a Ge dangling bond (backed by two Si and one Ge) with added OH near the interface of SiO2 on relaxed Si0.25Ge0.75(001) (0.9 Å into the Si0.25Ge0.75 from interface 1) was studied in DFT-HSE06 (remark: one site in one model; the passivant also bonds to other atoms; its rebonding leaves an atom further out short of a bond), where its net spin moment (charge state +1) equals 1 μB and its largest Hirshfeld spin of one atom, on Ge (charge state +1) equals 0.53 μB.

Within DFT-HSE06, a Si dangling bond (Si_3≡Si•) with added F near the HfSiO4/Si(001) interface (0.7 Å into the Si from interface 1, the upper (001) face of Si against HfSiO4) (remark: one site in one model) is found to have a net spin moment (charge state 0) of 0.00 μB, a length of the F atom's shortest bond, to Si (charge state 0) of 1.599 Å and an intrinsic atomic orbital (IAO) charge of the F atom (charge state 0) of -0.53 e.

interstitial O near the interface of Al2O3 on Si(001) (0.5 Å into the amorphous Al2O3 from interface 2, the lower (001) face of Si against Al2O3, bonded to 2 Si at charge 0, bonded to 3 Al at charge -2) was studied in DFT-HSE06 (remark: one site in one model; the defect moves or rebonds away from this site; its depth differs with its charge), where its net spin moment (charge state -2) equals 0.00 μB, its length of the O atom's shortest bond, to Al (charge state -2) equals 1.747 Å and its intrinsic atomic orbital (IAO) charge of the O atom (charge state -2) equals -0.93 e.

Within DFT-HSE06, interstitial Ga near the a-HfO2/a-InGaZn4O7 interface (0.1 Å into the amorphous HfO2 from interface 2, bonded to 5 O at charge +3, bonded to 5 O at charge +1) (remark: one site in one model) is found to have a net spin moment (charge state +1) of 0.00 μB, a length of the Ga atom's shortest bond, to O (charge state +1) of 1.882 Å and an intrinsic atomic orbital (IAO) charge of the Ga atom (charge state +1) of 1.00 e.

Si-rich a-SiN:H (13% H) containing one added Ni atom (charge +1, mean over cells' lowest sites) was studied in DFT-r2SCAN (remark: the glass is a bond-switching model), where its net spin moment equals 1 μB.

Within DFT-HSE06, an O vacancy with added F near the interface of amorphous Al2O3 on amorphous SiO2 (0.5 Å into the amorphous Al2O3 from interface 2) (remark: one site in one model) is found to have a net spin moment (charge state -1) of 0.00 μB, a length of the F atom's shortest bond, to Al (charge state -1) of 1.748 Å and an intrinsic atomic orbital (IAO) charge of the F atom (charge state -1) of -0.49 e.

Within DFT-HSE06, a V_O–OH complex near the Si4O5N2/Si(001) interface (0.3 Å into the amorphous Si4O5N2 from interface 1) (remark: one site in one model; its depth differs with its charge) is found to have a net spin moment (charge state +1) of 0.00 μB.

Within DFT-HSE06, (V_O + N) near the interface of amorphous Al2O3 with overlying orthorhombic Hf0.5Zr0.5O2(100) (0.0 Å into the amorphous Al2O3 from interface 1) (remark: one site in one model) is found to have a net spin moment (charge state +3) of 0.00 μB, a length of the N atom's shortest bond, to O (charge state +3) of 1.436 Å and an intrinsic atomic orbital (IAO) charge of the N atom (charge state +3) of -0.17 e.

Within DFT-HSE06, nitrogen vacancy (V_N) in the vicinity of the Si3N4/GaN(1-100) interface (1.6 Å into the GaN from interface 2, at a site bonded to 4 Ga) (remark: one site in one model) is found to have a net spin moment (charge state +3) of 0.00 μB and a shortest distance across the vacancy, Ga-Ga (charge state +3) of 3.90 Å.

Within DFT-HSE06, a Si vacancy near the interface of SiO2 on 4H-SiC(11-20) (0.7 Å into the 4H-SiC from interface 1, at a site bonded to 3 C + 1 O) (remark: one site in one model) is found to have a net spin moment (charge state -3) of 1 μB, a shortest distance across the vacancy, O-C (charge state -3) of 2.58 Å and a largest Hirshfeld spin of one atom, on C (charge state -3) of 0.59 μB.

Within DFT-HSE06, a Ga vacancy near the Al2O3/Ga-terminated GaAs(001) interface (3.2 Å into the GaAs from interface 1, the upper cation-terminated (001) face of GaAs against Al2O3, at a site bonded to 4 As) (remark: one site in one model) is found to have a net spin moment (charge state -3) of 0.00 μB and a shortest distance across the vacancy, As-As (charge state -3) of 3.53 Å.

V_O + Cl near the interface of a-HfO2 on a-SiO2 (5.5 Å into the amorphous HfO2 from interface 1) was studied in DFT-HSE06 (remark: one site in one model), where its net spin moment (charge state +3) equals 0.00 μB, its length of the Cl atom's shortest bond, to O (charge state +3) equals 1.658 Å and its intrinsic atomic orbital (IAO) charge of the Cl atom (charge state +3) equals 0.41 e.

Within DFT-HSE06, interstitial O near the a-HfO2/a-InGaZnO4 interface (3.2 Å into the amorphous HfO2 from interface 2, bonded to 1 Hf + 1 O at charge +2, bonded to 1 Ga + 2 In + 1 Zn at charge -2) (remark: one site in one model; its depth differs with its charge) is found to have a net spin moment (charge state +1) of 1 μB, a length of the O atom's shortest bond, to O (charge state +1) of 1.312 Å, an intrinsic atomic orbital (IAO) charge of the O atom (charge state +1) of -0.30 e and a largest Hirshfeld spin of one atom, on O (charge state +1) of 0.48 μB.

the Si_Hf defect near the orthorhombic Hf0.5Zr0.5O2(100)/amorphous SiO2 interface (6.3 Å into the orthorhombic Hf0.5Zr0.5O2 from interface 1, at a site bonded to 7 O) was studied in DFT-HSE06 (remark: one site in one model), where its net spin moment (charge state +2) equals 0.00 μB, its length of the Si atom's shortest bond, to O (charge state +2) equals 1.617 Å and its intrinsic atomic orbital (IAO) charge of the Si atom (charge state +2) equals 1.71 e.

Within DFT-HSE06, C on O's site with added H near the interface of amorphous HfO2 on amorphous In2O3 (6.4 Å into the amorphous In2O3 from interface 1) (remark: one site in one model) is found to have a net spin moment (charge state +4) of 1 μB and a largest Hirshfeld spin of one atom, on C (charge state +4) of 0.33 μB.

Within DFT-HSE06, V_O + N near the interface of a-Al2O3 on a-InGaZn4O7 (0.2 Å into the amorphous Al2O3 from interface 1) (remark: one site in one model; the passivant doesn't stay bonded at the defect) is found to have a net spin moment (charge state +5) of 0.00 μB, a length of the N atom's shortest bond, to O (charge state +5) of 1.224 Å and an intrinsic atomic orbital (IAO) charge of the N atom (charge state +5) of 0.37 e.